With r2SCAN+rVV10, we obtain for IrSbSe4 (C2/m) a second-order elastic constant C44 of 52.4 GPa, a second-order elastic constant C55 of 32.2 GPa, a second-order elastic constant C66 of 18.2 GPa, a second-order elastic constant C15 of -19.4 GPa, a second-order elastic constant C25 of -4.3 GPa and a second-order elastic constant C35 of -38.3 GPa.

Calculations on ordered AgAlSe0.5S1.5 (C2) with DFT (r2SCAN) yield a second-order elastic constant C11 of 91.4 GPa, a second-order elastic constant C12 of 56.9 GPa, a second-order elastic constant C13 of 50.6 GPa, a second-order elastic constant C22 of 84.5 GPa, a second-order elastic constant C23 of 57.6 GPa and a second-order elastic constant C33 of 94.2 GPa.